First-principles data

r2SCAN gives Ag₂Ta₂O₇ in Fd3̄m a mean atoms-in-molecules (AIM) basin volume for Ag of 16.3 Å3, a mean atoms-in-molecules (AIM) basin volume for Ta of 8.8 Å3 and a mean atoms-in-molecules (AIM) basin volume for O of 12.9 Å3.

r²SCAN+rVV10 predicts that Ba₂HgO₂At₂ in C2/m has an O NQCC (absolute value) of 7.93 MHz, a highest O NQR frequency of 2.38 MHz, a principal component of the electric field gradient at the astatine site of 12.7 ×10²¹ V/m² and an astatine electric field gradient (EFG) asymmetry parameter of 0.53.

r²SCAN+rVV10 predicts that BaAcAlS4 in P21/m has an occupation n_5p per Ba atom of 6.0, a Ba 5p-band center vs. VBM (occupied states) of -12.32 eV, an occupation n_3p per Al atom of 1.7, an occupation n_6d per Ac atom of 1.7, an occupation n_5f per Ac atom of 0.5 and an Ac 5f-band center vs. VBM (occupied states) of -2.83 eV.

r2SCAN gives Os₄Al₁₃ in C2/m an ε_2^inter(3 eV) of 12 and an ε_2^inter(5 eV) of 18.